Calculated properties

crystal	space group	system	method	remark	result
zircon-type ZrSiO₄	-	Mn at the Si position (MnSi)	DD-RSH-CAM	less sure for a partly filled d or f shell; the carriers may be the host's own; a charge may not be stable; this method missed its lab check	trap level Et − Ev (3+/+) 0.71 eV; trap depth Ec − Et (3+/+) 7.28 eV
alpha-Ga2O3	R-3c	Re on Ga's site	G₀W₀@r2SCAN + r2SCAN relaxation energies	spin-orbit coupling matters here, and is left out; less sure for a partly filled d or f shell; an unsure finite-size correction; the host's gap may be too narrow; not converged with the cell's size; not checked against measurements	trap level Et − Ev (4+/3+) 1.48 eV
oxygen interstitial (O_i) in low-density amorphous InGaZnO₄, density 5.53 g/cc	-	at a site where it rests at charge 0 as a peroxide ion, with O bonded to Zn at 2.06 Å, Ga at 2.28 Å, In at 2.38 Å, and O bonded to Zn at 2.01 Å, In at 2.19 Å	r2SCAN meta-GGA	a learned potential made the glass; not checked against measurements, and a related check on crystals missed; one site in one model	trap level Et − Ev (0/2-) 0.81 eV
Zn interstitial in a-SiBCN with 8% H	-	energetically preferred site of each cell, arithmetic mean over cells	HSE06 on r2SCAN geometries	not checked against measurements; the glass is a bond-switching model; the guest binds to a flaw of the glass in some cells; charge or spin leaves the guest in some cells; a charge between them is left out, as it didn't stay on the guest	trap level Et − Ev (2+/0) 0.75 eV
GaAlSb2	P-4m2	Pb on Ga's site, an ordered alloy	DD-RSH-CAM	not converged with the cell's size; spin-orbit coupling matters here, and is left out; a charge may not be stable; this method missed its lab check	trap level Et − Ev (+/0) 0.92 eV; trap depth Ec − Et (+/0) 0.24 eV; trap level Et − Ev (0/-) 1.11 eV; trap depth Ec − Et (0/-) 0.05 eV
m-zirconia	-	Fe at the Zr position (FeZr), total spin moment of 4 μB in the 0 charge state and 5 μB in the -1 charge state	r2SCAN meta-GGA	the spin is unsure; this method missed its lab check	trap level Et − Ev (0/-) 0.69 eV; trap depth Ec − Et (0/-) 3.47 eV
hafnium silicate	I4₁/amd, No. 141	interstitial As atom (Asᵢ)	r2SCAN with HSE06 band edges	a lower state may be missing; the host's gap may be too narrow	trap level Et − Ev (+/-) 4.10 eV; trap depth Ec − Et (+/-) 3.14 eV; trap level Et − Ev (-/3-) 5.07 eV; trap depth Ec − Et (-/3-) 2.18 eV
4H-silicon carbide	-	Si–Al defect pair (SiC–AlSi), most stable geometry for each charge state	r2SCAN meta-GGA	not checked against measurements	trap level Et − Ev (+/0) 0.39 eV; pressure derivative of the (+1/0) level position above the valence-band maximum 12 meV/GPa; pressure coefficient of the depth of the (+1/0) charge transition level below the conduction band edge -9 meV/GPa